Calculated properties

In₂S₂Se monolayer, α-In₂Se₃ structure, sulfur-indium-sulfur-indium-selenium from the bottom (relaxed from polar initial positions, fourfold metal on the lower side, sixfold on the upper) was studied in PBEsol with spin-orbit coupling (remark: not checked against measurements; another form is lower than the polar one), where its valence band maximum relative to the vacuum above (at Γ) equals -6.111 eV and its conduction band minimum relative to the vacuum above (at Γ) equals -5.724 eV.
the reaction Al(C2H5)3* + NiCl2* → Al(C2H5)3Cl* + NiCl* on Al-terminated NiAl(100) was studied in r2SCAN+rVV10//rev-vdW-DF2 (remark: this method puts whole depositions too far uphill), where its reaction energy (each species adsorbed separately) equals 0.08 eV.
Within DFT-PBEsol, the RP-type layered perovskite Sr₄Sn₃O₁₀ (relaxed to zero stress, P21/c symmetry) (remark: not checked against measurements; the Ruddlesden-Popper cell can't hold tilts that may lower it) is found to have a lowest zone-center optical phonon (34-atom cell, no LO-TO splitting) of 66 cm-1 and a highest zone-center optical phonon (34-atom cell, no LO-TO splitting) of 715 cm-1.
an O vacancy with added NH near the interface of Al2SiO5 on GaN(0001) (0.8 Å into the amorphous Al2SiO5 from interface 1, the Ga face, (0001), of GaN against Al2SiO5) was studied in DFT-r2SCAN (remark: one site in one model; not checked against measurements), where its binding energy (positive if bound) relative to a free NH radical (charge +1 before and after) equals 3.92 eV, its binding energy (positive if bound) relative to a free NH radical (charge 0 before and after) equals 5.87 eV and its binding energy (positive if bound) relative to a free NH radical (Fermi level at the CBM of GaN) equals 5.87 eV.
Within r2SCAN molecular dynamics, the recoil ejection of Si from the surface of Si0.5Ge0.5(100)-(2×1), with one H on each dimer atom, then modified (H replaced by F: 6.5 per nm²) (kick along the outward normal to the Si atom and not to its ligands, which has 3 Si-F and 1 Si-Ge bonds to the surface or its ligands and lies 0.98 Å below the highest atom, 1.22 nm² cell at 0 K, one trajectory after a recoil of 5.487 eV, the departing fragment being the kicked atoms with any ligands that hung on them, less any that have broken away) is found to have a magnetic moment within the departing fragment's atomic spheres (at 29.43 fs) of 0.34 μB and a magnetic moment within the departing fragment's atomic spheres (at 58.85 fs) of 0.32 μB.
the aqueous-phase deprotonation reaction [Co(C₂H₃O₂)(H₂O)₅]²⁺ → [Co(C₂H₃O₂)(OH)(H₂O)₄]⁺ + H⁺ (ligand, in any protonation state: acetate) was studied in PBE0-D3(BJ)/SMD//B3LYP-D4 with no outer waters and a literature proton hydration energy (remark: the same calculation in ωB97M-V/SMD missed its lab check; the method's mean absolute error on like measurements is 4.1 log units), where its pKa at 25 °C equals -0.4.
Within r2SCAN + T-matrix and Boltzmann transport, S on the O site (S_O) in rutile tin dioxide (#136) (uncharged defects, mean over crystal directions) (remark: this method missed its lab check) is found to have a threshold defect concentration (lowering the lattice thermal conductivity at 300 K by 10%) of 3.1e+19 cm⁻³ and a threshold defect concentration (lowering the lattice thermal conductivity at 300 K by 50%) of 4.9e+20 cm⁻³.
Within r2SCAN molecular dynamics, one impact of a neutral 5 eV F atom on reconstructed amorphous SiO₂ with F (normally incident, aimed 0.56 Å from F at depth 1.4 Å and 0.92 Å from Si at depth 2.3 Å, substrate temperature 0 K, depths relative to the highest substrate atom, negative above it) (remark: one trajectory, not a mean; a learned potential made the glass) is found to have a kinetic energy of the slab (at 1.3 fs) of 0.00 eV, a kinetic energy of the slab (at 10.1 fs) of 0.01 eV, a kinetic energy of the slab (at 19 fs) of 0.07 eV, a kinetic energy of the slab (at 23.7 fs) of 0.74 eV, a kinetic energy of the slab (at 37.5 fs) of 3.45 eV and a kinetic energy of the slab (at 58.8 fs) of 2.16 eV.
orthorhombic antipolar HfO₂ (space group No. 61, Pbca) containing lanthanum on 12.5% of its cation sites and charge-balancing oxygen vacancies on 3.12% of its O sites (on a (001) polar-phase template at 0% epitaxial strain, in its own energetically favored orientation, one Hf₂₈La₄O₆₂ quasirandom configuration) was studied in DFT (LDA) (remark: not checked against measurements), where its energy relative to the polar Pca21 film equals -1.3 meV per formula unit.
Within harmonic transition-state theory on r2SCAN+rVV10//rev-vdW-DF2, MoCl₅* dissociation to MoCl₄* + Cl* over Si-precovered, Si-terminated Mo₃Si(110) (8.9 adatoms/nm²) (supercell area of 1.35 nm²) (remark: the same calculation in rev-vdW-DF2 missed its lab check on clean surfaces' barriers; further bonds break past the saddle) is found to have a log10 of the backward rate constant in s⁻¹ (300 °C, per site at unit coverages) of 2.6 and a log10 of the reaction probability per collision from the gas (300 °C) of 0.0.
Within DFT-r2SCAN, a Ga atom (neighbours O at 1.81, 1.85 and 1.88 Å; H at 1.56 Å; nearest metal Ga at 3.08 Å; 1.56 Å from the defect) at an O vacancy holding one H (charge 0; as H on metal; the missing O was bonded to 3 Ga; nearest metals Ga at 1.9 Å, Ga at 2.1 Å, Ga at 2.3 Å, Ga at 3.1 Å and Ga at 3.1 Å) in amorphous Ga2O3 (remark: not checked against measurements; a learned potential made the glass; this method's Ga and In couplings were 30 to 70% too small in two measured radicals; the isotropic part lacks core polarization; this form is never the stable one in HSE06) is found to have an isotropic ⁶⁹Ga hyperfine coupling of 409 MHz, a principal ⁶⁹Ga hyperfine value (smallest in size) of 398 MHz, a principal ⁶⁹Ga hyperfine value (middle in size) of 398 MHz and a principal ⁶⁹Ga hyperfine value (largest in size) of 433 MHz.
Within RPBE, Zn diffusion along the (20-21)[1-210] symmetric tilt grain boundary in hcp Ru (remark: the same calculation in r2SCAN missed its lab check) is found to have a migration barrier of the pair of substitutional Zn and a vacancy on Ru sites (along [1-210]) of 1.29 eV and a migration barrier of the pair of substitutional Zn and a vacancy on Ru sites (along [10-1-4]) of 2.63 eV.
The band of the O-H stretch of OH bonded to Al (one mode per cell) on AlN(0001), with OH on three in four of the top Al atoms and H2O on the rest (1.0 nm² cell) was studied in rev-vdW-DF2 (remark: the slab has an unscreened polarization field), where its harmonic wavenumber equals 3665 cm-1.
Within r2SCAN+rVV10, Na on the Ga site (Na_Ga) in GaAlSb₂ (#115) (atomically ordered alloy) (remark: this charge state isn't settled) is found to have a Bader charge of the Na atom (defect charge 0) of 0.77 e.
Within PBE0-D3(BJ)/SMD//B3LYP-D4, the aqueous H₃PO₄ etching step breaking the Hf-N bond of Hf(NH₂)₃-NHHf(NH₂)₃ (cluster model of nitrogen-rich hafnium nitride) (3 additional explicit H₂O, etchant at 1 mol L⁻¹, path starting with binding of the new group at the metal center) (remark: this method missed its lab check; the metal has fewer neighbors than in many solids, so may react far more easily than its film; the metal may hold too few waters; ωB97M-V's barriers on metals are below measured ones; forms with a further bridge, which can be much lower, were left out) is found to have a Gibbs energy barrier at 25 °C (largest rise from the reactants or any minimum reached first, even off the path) of 71.0 kJ/mol and a log10 of the Eyring rate per bond in s⁻¹ (25 °C, 1 mol/L of etchant) of 0.4.
Within CCSD(T)//ωB97X-D3(BJ), the gas-phase ion-pair formation e⁻ + Hnacnac → nacnac⁺ (rearranged) + H⁻ + e⁻ (parent molecule: N,N'-dimethyl-2,4-pentanediimine (enamine), nacnac: the neutral radical of the N,N'-dimethyl-2,4-pentanediiminato ligand) (remark: not checked against measurements) is found to have a thermochemical threshold energy at 0 K of 7.62 eV.
An O atom (bonded to 3 Ga; to 4 Ga without the defect; 2.30 Å from the defect) at an O vacancy holding one H (charge -1; as H on metal; the missing O was bonded to 2 Ga and 2 Zn; nearest metals Zn at 1.6 Å, Ga at 1.8 Å, Ga at 2.1 Å, Zn at 2.2 Å and Ga at 3.2 Å) in amorphous ternary oxide containing gallium and zinc in a mole ratio of 5 to 1 was studied in DFT-r2SCAN (remark: such values missed their lab check; a learned potential made the glass; metals trap two of the electrons), where its quadrupole coupling C_Q of ¹⁷O equals 4.36 MHz and its field-gradient asymmetry η equals 0.62.
Within PBEsol on HSE06 geometries, In on Hf's site next to interstitial Li in monoclinic HfO2 (P21/c) (charge +1, spin 1/2, about C1 symmetry, nucleus: O with 3 Hf at 2.13 to 2.16 Å and 1 O at 2.33 Å, with the most spin) is found to have an isotropic ¹⁷O hyperfine coupling a of -28.6 MHz, an axial ¹⁷O hyperfine coupling b (A∥ = a + 2b) of -57.5 MHz, a quadrupole coupling eQVzz/h of ¹⁷O of -5.65 MHz and a net spin on the atom (in its Voronoi cell) of 0.373 electrons.
V migration by the vacancy mechanism in ZrB2 (P6/mmm) (on Zr's site, paired with a vacancy of Zr) was studied in RPBE on r2SCAN geometries (remark: not checked against measurements; activation energies built on it missed their lab check), where its migration barrier (within the (001) plane) equals 5.46 eV, its upper bound on the migration barrier (in all three dimensions) equals 7.87 eV and its top of the highest hop in which the guest moves (above the lowest guest-vacancy pair) equals 4.93 eV.
Within PBE0-D3(BJ)/SMD//B3LYP-D4, the aqueous Si-O bond cleavage by H₃PO₄ in the silylated oxide or low-k film cluster model Si(OH)₃-OSi(CH₃)₃ (1 M etchant, 3 more waters treated explicitly, associative channel) (remark: this method missed its lab check; the change with temperature is unreliable) is found to have a log10 of the Eyring rate per bond in s⁻¹ (80 °C, 1 mol/L of etchant) of 0.2 and a log10 of the Eyring rate per bond in s⁻¹ (160 °C, 1 mol/L of etchant) of 0.4.
Within r2SCAN ΔSCF on r2SCAN+rVV10 geometries, a C atom (bonded to H, N and C; one of 2 alike) of intact adsorbed pyridine on bare hexagonal La2O3(0001) (coverage 0.83 per nm²) (remark: its lab check passed, but had no case like this; a little less sure, as it converged slowly) is found to have a core-level C 1s binding energy (from the vacuum level of the adsorbate-free surface, calibrated to one measured line) of 291.02 eV.
Within DFT-r2SCAN, C on B's site next to O on N's site in h-BN (P63/mmc) (at the measured lattice, charge 0, Cs symmetry, atom: the defect's O, with 2 B as neighbours) is found to have an on-site force constant (stiffest axis, with all other atoms held) of 46.9 eV/Å², an on-site force constant (middle axis, with all other atoms held) of 24.7 eV/Å² and an on-site force constant (softest axis, with all other atoms held) of 7.76 eV/Å².
Within r2SCAN+rVV10, MeOH adsorbed on diamond(111), with one H on each top C atom (not dissociated, surface concentration 1.14E14 cm-2) is found to have a deformation energy of the surface of 0.00 eV, a deformation energy of the adsorbate of 0.00 eV, an interaction energy of the deformed adsorbate and surface of -0.20 eV, a nonlocal dispersion term of the adsorption energy of -0.13 eV, a zero-point energy change on adsorption of 0.01 eV and a highest harmonic wavenumber of the adsorbate of 3809 cm-1.
Within HSE06 ΔSCF on r2SCAN geometries, an In atom (neighbours O at 2.08, 2.09, 2.13, 2.21, 2.21 and 2.64 Å; nearest metal Ga at 3.25 Å; 2.59 Å from the defect) at interstitial H (charge +1; as a hydroxyl; nearest metals Ga at 2.2 Å, In at 2.6 Å, In at 2.6 Å, In at 2.7 Å and In at 2.7 Å) in amorphous ternary oxide containing indium and gallium in a mole ratio of 3 to 1 (remark: not checked against measurements; a learned potential made the glass; without the cell's charged background, about 0.2 eV higher per unit of positive charge) is found to have a core-level In 3d binding-energy shift (relative to its element's mean in the defect-free film) of 0.35 eV.
Within rev-vdW-DF2, an ordered monolayer of the carboxylic acid C13H26O2 (R-COOH → RCOO* + ½ H2, R = dodecyl) on bare Ni(111) surface (Γ = 4.81 molecules nm⁻², 1/cell) (remark: this kind of calculation missed its lab check; such tilts were far too large) is found to have a tilt of the tails from the surface normal of 34 degrees.
the reaction Ir(CH2CHCH2)3* → Ir(CH2CHCH2)2* + CH2CHCH2* on Ir(111) precovered with 3.1 CH2CHCH2 per nm² (1.61 nm² cell) was studied in optB88-vdW//rev-vdW-DF2 (remark: the same calculation in rev-vdW-DF2 missed its lab check on clean surfaces' barriers; any barrier to entering the layer is left out), where its energy of the transition state relative to the gas-phase reactant equals -0.43 eV.
Within DFT (LDA), orthorhombic antipolar Hf₀.₅Zr₀.₅O₂ (space group No. 61, Pbca) containing gadolinium on 12.5% of its cation sites and charge-balancing oxygen vacancies on 3.12% of its O sites (on a (001) polar-phase template at 0% epitaxial strain, in its own energetically favored orientation, one Hf₁₄Zr₁₄Gd₄O₆₂ quasirandom configuration) (remark: not checked against measurements) is found to have a shortest edge of the pseudocubic cell of 5.044 Å, a middle edge of the pseudocubic cell of 5.081 Å and a longest edge of the pseudocubic cell of 5.206 Å.
Within r2SCAN-D4//ωB97X-D3(BJ), dissociative electron attachment to the pyridine complex LaCl₃(C5H5N) in the gas phase yielding LaCl₂(C5H5N)⁻ and a neutral Cl atom (py: pyridine) (remark: not checked against measurements) is found to have a thermochemical threshold energy at 0 K of 3.22 eV.
Within harmonic transition-state theory on r2SCAN+rVV10//rev-vdW-DF2, Al(CH₃)₃(a) + RhCl(CO)₂(a) → Al(CH₃)₃Cl(a) + Rh(CO)₂(a) on a Rh(100) surface (remark: the same calculation in rev-vdW-DF2 missed its lab check on barriers; DFT didn't follow the whole path) is found to have a log10 of the forward rate constant in s⁻¹ (200 °C, per site at unit coverages) of 1.9, a log10 of the forward rate constant in s⁻¹ (300 °C, per site at unit coverages) of 4.3, a log10 of the forward rate constant in s⁻¹ (400 °C, per site at unit coverages) of 6.0 and a log10 of the backward rate constant in s⁻¹ (300 °C, per site at unit coverages) of 13.1.
A free-standing 1.7 nm diameter [100] nanowire of TaP (I41md) (48 atoms per repeat, as Ta24P24) was studied in DFT-r2SCAN (remark: not checked against measurements; magnetic here, unlike the bulk, perhaps spuriously), where its excess energy over the bulk crystal (0 K) equals 0.565 eV/atom and its excess energy per nominal surface area (0 K) equals 2.44 J/m².
An In atom (with a share of the trapped electrons; neighbours O at 2.17, 2.21, 2.23 and 2.28 Å; nearest metal In at 2.85 Å; 1.71 Å from the defect) at an O vacancy (charge 0; the missing O was bonded to 3 In and 1 Ga; nearest metals In at 1.7 Å, In at 2.3 Å, Ga at 2.5 Å, Ga at 2.8 Å and In at 2.8 Å) in a-In–Ga–Zn–O with cation ratio In:Ga:Zn = 2:3:1 was studied in DFT-r2SCAN (remark: such values missed their lab check, which had only other elements; a learned potential made the glass), where its quadrupole coupling C_Q of ¹¹⁵In equals 275 MHz and its field-gradient asymmetry η equals 0.35.
Within PBEsol ΔSCF on r2SCAN+rVV10 geometries, a C atom (in CH3; bonded to 3 H, and to Al of the surface) of reacted SiMe3(NMe2) (split into C4H12NSi (on Al and O) and CH3 (on Al)) on bare amorphous Al2O3 (coverage 0.90 per nm²) (remark: its lab check passed, but had no case like this; one small patch, and a learned potential made the glass; other products may be lower) is found to have a core-level C 1s binding energy (from the vacuum level of the adsorbate-free surface, calibrated to one measured line) of 289.07 eV.